{"formula": "Al2GaInO6", "sg": "R32", "xc": "SevenNet-0 (machine-learned potential)", "cell volume per atom [A^3/atom]": 10}
{"formula": "(110) Pb3S2Se surface", "sg": "I4/mmm", "case": "6.0 Å thin film", "xc": "DFT-PBEsol", "electron affinity [eV]": 3.0}
{"formula": "CoMnNi2", "sg": "Pmmm", "xc": "DFT-PBEsol", "remark": "not the ground state; doubtful", "electronic DOS in a window of about ±0.2 eV centered on the Fermi energy [states/eV per atom]": 1.956}
{"formula": "(010) ReSb4 surface", "sg": "P-1", "case": "12.9 Å thin film", "xc": "optB88-vdW", "remark": "doubtful: it includes the strain energy of another functional's geometry", "surface formation energy [J m⁻²]": 0.6}
{"formula": "α-stannous selenide", "sg": "Pnma", "case": "atomically thin sheet, 3 ML", "xc": "DFT (LDA)", "remark": "doubtful", "cleavage energy [J m⁻²]": 0.4}
{"formula": "N2VW", "sg": "Pmm2", "case": "point defect Sn_W, 12.5% Sn substitution", "xc": "DFT-PBE", "remark": "doubtful: the average over energy may be far from the value at the Fermi level itself, and can even change the other way", "electronic DOS in a window of about ±0.4 eV centered on the Fermi energy [states/eV per atom]": 0.420}
{"formula": "(010) AsOTa surface", "sg": "P2_1/c", "case": "8.4 Å thin film", "xc": "DFT-r2SCAN", "remark": "doubtful", "work function [eV]": 4.6}
{"formula": "(101) defect stannite zinc indium selenide surface", "sg": "I-42m", "case": "10.5 Å thin film", "xc": "HSE06@PBE", "electron affinity [eV]": 4.6}
{"formula": "(10-10) NRe2 surface", "sg": "P6_3/mmc", "case": "7.4 Å thin film", "xc": "DFT-PBEsol", "surface formation energy [J m⁻²]": 3.1}
{"formula": "Hf3ZrS8", "sg": "P-3m1", "case": "neutral S vacancy (site 1 of 4), 36-atom cell", "xc": "DFT-r2SCAN", "computed energy gap between occupied and unoccupied states [eV]": 0.000}
{"formula": "(10-10) wurtzite aluminium nitride surface", "case": "10.8 Å thin film", "xc": "DFT-PBEsol", "surface formation energy [J m⁻²]": 2.3}
{"formula": "SSb2SeTe", "sg": "P-1", "xc": "DFT-PBEsol", "unit-cell parameter a [angstrom]": 4.050, "lattice parameter b [angstrom]": 6.995, "c-axis lattice parameter [angstrom]": 10.23}
{"formula": "(001) MnP-type nickel monosilicide surface", "case": "11.2 Å thin film", "xc": "AM05", "work function [eV]": 4.3, "experimental value": "NiSi (Pnma): work function 4.84 eV (approximate value)"}
{"formula": "ScTe10V", "sg": "Amm2", "case": "atomically thin sheet, layer count 1", "xc": "DFT (LDA)", "remark": "doubtful", "work function [eV]": 4.8}
{"formula": "(110) CoNiSi2 surface", "sg": "Pmm2", "case": "4.3 Å thin film", "xc": "DFT-r2SCAN", "electronic DOS in a window of about ±0.2 eV centered on the Fermi energy [states/eV per atom]": 0.485, "spin polarization ratio near the Fermi energy [%]": -29.91, "highest spin moment of any atom [μ_B]": 0.971}
{"formula": "O8TiVW2", "sg": "Cmmm", "xc": "DFT-PBE", "remark": "doubtful", "incompressibility [GPa]": 245}